First-principles data

Calculations on (CH3)2NNH2* → CH3N(CH2)NH2* + H* on Ir(111) with 2.5 Me-amd per nm² (1.61 nm² cell, Me-amd: N,N'-dimethylacetamidinate) with harmonic transition-state theory on rev-vdW-DF2 (remark: this method missed its lab check on clean surfaces' barriers; any barrier to entering the layer is left out; may be too fast, as any rise to the separated fragments isn't counted) yield a log₁₀ of the reaction probability per gas-surface collision at 300 °C, without blocking by the layer of -2.9.

Calculations on the ligand transfer Cl* + H(Me2amd) → Me2amd* + HCl (Me2amd = N,N'-dimethylacetamidinate), which hands Me2amd to a top Hf atom (originally bonded to 4 O and 3 Cl) on Cl-covered monoclinic HfO2(-111), 9.2 Cl atoms/nm² (surface unit cell of 1.31 nm²) with r2SCAN+rVV10 (remark: not checked against measurements; a far lower form of the product probably exists; a surface atom is also pulled from its site; includes a rearrangement after desorption; includes the strain of a crowded layer; the product has a lower form) yield a ΔE_des of the gaseous product of -0.08 eV.